| Crystal | Space group | Method | Tellurium 5p occupation number per atom | Barycentre of the filled part of the Te 5p band referenced to the Fermi energy [eV] |
|---|---|---|---|---|
| niobium palladium telluride (Nb$_{2}$PdTe$_{6}$) | #12 | r2SCAN+rVV10 | 4.1 | -3.02 |